Q: What does HSE06 on r2SCAN geometries give for a Zn atom (bonded to 4 O; 3.55 Å from the defect) at interstitial H (charge +1; as a hydroxyl; nearest metals Zn at 2.4 Å, Ga at 2.5 Å, Ga at 2.5 Å, In at 2.6 Å and In at 3.0 Å) in reduced-density amorphous InGaZnO4 (ρ = 5.53 g cm⁻³) (remark: such values missed their lab check; a learned potential made the glass)?
A: The ⁶⁷Zn quadrupole coupling constant (C_Q) is 20.3 MHz.